According to DFT-PBEsol, niggliite (PtSn) ((0001)-plane biaxial strain: -1.2%) has a DOS within ~0.2 eV of E_F of 0.365 states/eV per atom, a mean magnitude of the group velocity on the Fermi surface of 9.548 10⁵ m/s, an orientationally averaged unscreened plasma frequency of 7.329 eV, an in-plane Drude plasma frequency of 7.979 eV, an intraband plasma energy for polarisation parallel to the c axis of 5.816 eV and a mean ρ_0 × λ over crystal directions of 10.06 10⁻¹⁶ Ω m².